Computed values

crystal; symmetry; case; method; result
ZnNi9O10; P-1; -; r2SCAN+U; "rms displacement at 298 K (O, a) 0.069 Å; rms displacement at 298 K (O, b) 0.069 Å; rms displacement at 298 K (O, c) 0.069 Å"
Sm2NiMnO6; P21/c; at 600 K; r2SCAN+U; "cubic forces at classical thermal displacements percent of harmonic 20; four phonon percent of heat carrying phonons scattering 8; tunnelling percent of conductivity 16"